When a (11-1) slab of monoclinic CaFe2Si4O12 in C2, #5 (terminated by 0.5 Ca (out of CaO), with O beneath, from the bulk band edges) is calculated with r2SCAN+U, the VBM depth below vacuum is 7.02 eV. We ran HSE06 hybrid DFT on a (110) slab of tetragonal Cu4SiP8 in I41/a, #88 (Cu-terminated, with P, Cu and P beneath, from the bulk band edges) and found that its VBM depth below vacuum is 5.72 eV. When a (110) slab of monoclinic ZnSnSbP in Cc, #9 (terminated by a half-occupied layer of Sb, with Zn beneath, from the bulk band edges) is calculated with HSE06 hybrid DFT, the VBM depth below vacuum is 4.70 eV. We ran r2SCAN meta-GGA on a (10-1) slab of monoclinic Ca3Ga2P4 in C2/c, #15 (Ga-terminated, with CaP beneath, from the bulk band edges) and found that its VBM depth below vacuum is 3.86 eV. When a (10-13) slab of hexagonal SrAl12O19 in P63/mmc, #194 (terminated by a half-occupied layer of O, with SrAl, O, Al, 2 O, 2 Al (out of 3 Al) and Al2O2 beneath, from the bulk band edges) is calculated with r2SCAN meta-GGA, the VBM depth below vacuum is 6.09 eV. When a (110) slab of orthorhombic Ca5Sb2As2 in Cmce, #64 (terminated by a half-occupied layer of Ca, with Ca and Sb beneath, from the bulk band edges) is calculated with HSE06 hybrid DFT, the VBM depth below vacuum is 3.59 eV. When a (110) slab of orthorhombic Ag2SnTe3 in Cmc21, #36 (AgSnTe2-terminated, with Ag2Te2 beneath, from the bulk band edges) is calculated with r2SCAN+rVV10, the VBM depth below vacuum is 5.02 eV. We ran HSE06 hybrid DFT on a (100) slab of FeSi-type RuGe (Ru-terminated, with Ge beneath, from the bulk band edges) and found that its VBM depth below vacuum is 4.59 eV. When a (10-11) slab of hexagonal CaP in P-62m, #189 (terminated by a half-occupied layer of Ca, with CaP beneath, from the bulk band edges) is calculated with HSE06 hybrid DFT, the VBM depth below vacuum is 2.93 eV. We ran r2SCAN meta-GGA on a (14-50) slab of rhombohedral Y3ScO6 in R-3, #148 (O-terminated, with Y3O5 beneath, from the bulk band edges) and found that its VBM depth below vacuum is 5.23 eV. When a (100) slab of tetragonal NaAgF4 in I4/mcm, #140 (terminated by 2 F, with NaAg beneath, from the bulk band edges) is calculated with r2SCAN meta-GGA, the VBM depth below vacuum is 9.07 eV. When a (001) slab of triclinic La5Gd3O12 in P1, #1 (LaO2-terminated, with O and 2 La beneath, from the bulk band edges) is calculated with r2SCAN meta-GGA, the VBM depth below vacuum is 4.18 eV.